{"formula": "aqueous conversion of [Hf(C6H4NO2)(OH)5]²⁻ (pentagonal bipyramidal, singlet, ligand bound by 1 carboxyl O and 1 ring N) to [Hf(C6H4NO2)(OH)5]²⁻ (octahedral, singlet, ligand bound by 1 carboxyl O)", "case": "ligand, in any protonation state: picolinate", "xc": "r²SCAN-D4/SMD//B3LYP-D4 with no outer waters", "remark": "not checked against measurements", "standard Gibbs energy difference (products − reactants) at 25 °C [kJ/mol]": -3.0}
{"formula": "aqueous conversion of [Cd(C2O4)(OH)(H2O)3]⁻ (octahedral, singlet, ligand bound by 2 carboxyl O) to [Cd(C2O4)(OH)(H2O)2]⁻ (square pyramidal, singlet, ligand bound by 2 carboxyl O)", "case": "balanced by liquid water; ligand, in any protonation state: oxalate", "xc": "ωB97M-V/SMD//B3LYP-D4 with 12 explicit outer waters and a learned potential's vibrations", "remark": "not checked against measurements; unsure by about 10 kJ/mol", "standard Gibbs energy difference (products − reactants) at 25 °C [kJ/mol]": 17.0}
{"formula": "aqueous conversion of [Sr(C2H4NO2)(OH)(H2O)6] (distorted dodecahedral, singlet, ligand bound by 1 carboxyl O) to [Sr(C2H4NO2)(OH)(H2O)4] (capped octahedral, singlet, ligand bound by 1 amine N and 1 carboxyl O)", "case": "balanced by liquid water; ligand, in any protonation state: glycinate", "xc": "ωB97M-V/SMD//B3LYP-D4 with no outer waters", "remark": "not checked against measurements", "standard Gibbs energy difference (products − reactants) at 25 °C [kJ/mol]": -0.8}
{"formula": "aqueous conversion of [La(C10H12N2O8)(H2O)3]⁻ (roughly capped square antiprismatic, singlet, ligand bound by 2 amine N and 4 carboxyl O) to [La(C10H12N2O8)(H2O)]⁻ (pentagonal bipyramidal, singlet, ligand bound by 2 amine N and 4 carboxyl O)", "case": "balanced by liquid water; ligand, in any protonation state: ethylenediaminetetraacetate", "xc": "r²SCAN-D4/SMD//B3LYP-D4 with no outer waters", "remark": "not checked against measurements", "standard Gibbs energy difference (products − reactants) at 25 °C [kJ/mol]": -9.0}